Calculated properties

homogeneous gas-phase protolytic reaction between AlH(CH3O)(CH3) and CH3OH producing AlH(CH3O)2 and CH4
functional: ωB97X-D3(BJ)
Al-C distance (reacting bond in the first reactant): 1.94 Å
Al-C Mayer bond order (reacting bond in the first reactant): 1.09
Hirshfeld charge on the Al in the first reactant: 0.58 e
H-O distance (reacting bond in the second reactant): 0.96 Å
H-O Mayer bond order (reacting bond in the second reactant): 0.98

the product complex of the gas-phase ligand exchange Pt(CH3)2(cod) + Al(N(CH3)2)3 → Pt(N(CH3)2)(CH3)(cod) + Al(N(CH3)2)2(CH3), singlet; cod: 1,5-cyclooctadiene
functional: ωB97X-D3(BJ)
Al-C distance (bond that the reaction forms): 1.98 Å
Al-C Mayer bond order (bond that the reaction forms): 1.18